a cubic BaO(100)/P-AuBr(001) junction was studied in r2SCAN+rVV10 with HSE06 band edges, where its band offset VBM(BaO) − VBM(AuBr) equals 1.12 eV and its band offset CBM(BaO) − CBM(AuBr) equals 1.84 eV.
Within r2SCAN+rVV10 with HSE06 band edges, Fm-3m NaBr(110) on F-43m ScNiSb(110), fit 3 is found to have a band offset VBM(NaBr) − VBM(ScNiSb) of -4.56 eV and a band offset CBM(NaBr) − CBM(ScNiSb) of 0.421 eV.
Within r2SCAN+rVV10 with HSE06 band edges, a cubic Rb2O(111)/rhombohedral RbHoO2(10-11) junction, coincidence cell 2 (remark: 4f levels left out) is found to have a band offset VBM(Rb2O) − VBM(RbHoO2) of 2.43 eV and a band offset CBM(Rb2O) − CBM(RbHoO2) of 0.112 eV.
P3221 SiO2(10-10) on Cm ScAl3N4(010) [wurtzite (11-20)] was studied in r2SCAN+rVV10 with HSE06 band edges, where its band offset VBM(SiO2) − VBM(ScAl3N4) equals -2.77 eV and its band offset CBM(SiO2) − CBM(ScAl3N4) equals 0.0573 eV.
Experimentally, the interface of SiO2 with Si has a valence band offset of 4.75 eV (in size, in HfO2/SiO2/Si stack, XPS) and a conduction band offset of 3.1 eV (SiO2's edge is the higher, polysilicon gate to oxide barrier). Within r2SCAN+rVV10 with HSE06 band edges, a cubic Si(111)/SiO2(101) (P41212) junction is found to have a band offset VBM(Si) − VBM(SiO2) of 4.17 eV and a band offset CBM(Si) − CBM(SiO2) of -2.27 eV.
a cubic CdSe(110)/cubic FeSi(110) junction was studied in r2SCAN+rVV10 with HSE06 band edges, where its band offset VBM(CdSe) − VBM(FeSi) equals -1.09 eV and its band offset CBM(CdSe) − CBM(FeSi) equals -1.16 eV.
Within r2SCAN+rVV10 with HSE06 band edges, a monoclinic Sr2B2O5(001)/tetragonal CuGaS2(110) junction, coincidence cell 2 is found to have a band offset VBM(Sr2B2O5) − VBM(CuGaS2) of -2.55 eV and a band offset CBM(Sr2B2O5) − CBM(CuGaS2) of 1.43 eV.
Within r2SCAN+rVV10 with HSE06 band edges, a cubic SrSe(100)/zinc-blende AlSb(100) junction is found to have a band offset VBM(SrSe) − VBM(AlSb) of -1.79 eV and a band offset CBM(SrSe) − CBM(AlSb) of -0.402 eV.